Simulation summary

O₂ on Ru(0001) precovered with 0.25 ML O in hcp sites, (2×2) cell, coverage 0.99 per nm², intact
functional: rev-vdW-DF2
remark: at best metastable, as a reacted form is lower in r2SCAN+rVV10
shortest O(adsorbate)-Ru(surface) bond length: 1.96 angstrom